DFT results

Crystal & Space group & System & Functional & Work function φ [eV] \\
\hline
B2 iron rhodium (110) & - & - & r²SCAN & 4.78 \\
AuSi (110) & Cmcm & - & PBEsol & 4.43 \\
Nb2Si (211) & I4/mcm & - & r²SCAN & 4.27 \\
Zr4CuP (101) & P4/mcc & - & r²SCAN & 3.43 \\
ScCuSi (210) & Pnma & - & r²SCAN & 4.14 \\
Mg2CoZn3 (11-23) & R-3m & - & r²SCAN & 4.10 \\
Sc6Mg3O & R-3m & (10-11) surface & r²SCAN & 3.53 \\
Y2SiP (111) & Cmcm & - & r²SCAN & 3.51 \\
PrPt8P2 (001) & C2/m & - & r²SCAN & 5.14 \\
Sc3ReO (10-2) & C2/m & - & r²SCAN & 3.07 \\
InAsTe3 (102) & P21/m & - & r²SCAN & 4.71 \\
ErNiRh2B (212) & P4/mmm & NM calculation & r²SCAN & 4.16 \\
Zr4AlGe (332) & I422 & - & r²SCAN & 3.97 \\
211 MAX phase vanadium aluminium carbide (10-10) & - & - & r²SCAN & 4.31 \\
La6ZrO12 & R-3 & (21-31) surface & r²SCAN & 5.37 \\
CaCe2ThN4 & Cmmm & (201) surface & r²SCAN & 1.45 \\
Ca5Hg3 (112) & I4/mcm & - & r²SCAN & 2.76 \\
V-phase Sc2AlSi2 (100) & - & - & r²SCAN+rVV10 & 4.31 \\
Sc6Ni2In (101) & Immm & NM calculation & r²SCAN & 3.84 \\
BaAg2 (0001) & Imma & - & r²SCAN & 2.34 \\
SrAuGa (201) & P213 & - & r²SCAN & 3.32 \\
In2Sn (201) & C2/m & - & r²SCAN+rVV10 & 4.16 \\
CoAl6 (112) & Cmcm & NM calculation & r²SCAN & 4.14 \\
rock-salt scandium monobismuthide (100) & Fm-3m & - & r²SCAN & 4.12 \\